Simulation summary

According to GGA-PBEsol, W$_{2}$Ru$_{5}$Ag (Amm2) has an incompressibility of 308 GPa.
According to PET-OMAD-S (machine-learned potential), YLu$_{3}$Sb$_{2}$Te$_{2}$ (Cm) has an incompressibility of 52 GPa.
At the GGA-PBEsol level, BaBeSbH (P3m1) shows an incompressibility of 51 GPa.
According to SevenNet-l3i5 (machine-learned potential), CsLiGeF$_{6}$ (P312) has an incompressibility of 26 GPa.
At the GGA-PBEsol level, TiAg$_{2}$ (P6/mmm) shows an incompressibility of 131 GPa.
At the HSE level, WMnNiAl (F$\bar{4}$3m) shows an incompressibility of 242 GPa.
At the GGA-PBEsol level, AlGaPSb (Pmc2$_{1}$) shows an incompressibility of 66 GPa.
At the PET-OMat-S (machine-learned potential) level, SrHfV$_{2}$O$_{8}$ (C2/m) shows an incompressibility of 55 GPa.
At the GGA-PBEsol level, Mg$_{3}$HgS$_{4}$ (P$\bar{4}$3m) shows an incompressibility of 58 GPa.
At the PET-OMat-S (machine-learned potential) level, NaGaS$_{2}$ (I4/mcm) shows an incompressibility of 30 GPa.
At the DFT-LDA level, Pb$_{4}$GeSn$_{3}$ (Cmm2) shows an incompressibility of 41 GPa.
At the GFN1-xTB (tight binding) level, Ti3HfCN3 (P4/mmm) shows an incompressibility of 223 GPa.
At the HSE level, Ca$_{2}$LaS$_{3}$ (P$\bar{3}$m1) shows an incompressibility of 67 GPa.
At the GGA-PBEsol level, CaCu$_{3}$Ge (P4mm) shows an incompressibility of 85 GPa.
At the PET-OMAD-S (machine-learned potential) level, Pd$_{2}$SSe (P$\bar{4}$m2) shows an incompressibility of 92 GPa.
According to GGA-PBEsol, Sc3As2Se (Immm) has an incompressibility of 92 GPa.
At the GGA-PBEsol level, MgCd$_{2}$ZnSe$_{4}$ (Pm) shows an incompressibility of 53 GPa.
According to GGA-PBEsol, Li$_{2}$TiF$_{6}$ (P$\bar{3}$1m) has an incompressibility of 61 GPa.
At the GGA-PBEsol level, In3GaAlAs2Sb3 (Cm) shows an incompressibility of 51 GPa.
At the PET-OMat-S (machine-learned potential) level, Ta4CuNiAl4 (Amm2) shows an incompressibility of 159 GPa.
According to MACE-MPA-0 (machine-learned potential), HfTaNbAl9 (Fmm2) has an incompressibility of 145 GPa.
According to PET-MAD-S 1.6 (machine-learned potential), Mg$_{2}$Cd$_{2}$TeS$_{3}$ (Pm) has an incompressibility of 30 GPa.
According to r²SCAN, HfZr$_{2}$PtS$_{8}$ (C2/m) has an incompressibility of 45 GPa.
According to SevenNet-l3i5 (machine-learned potential), ScZrNi$_{2}$ (Amm2) has an incompressibility of 115 GPa.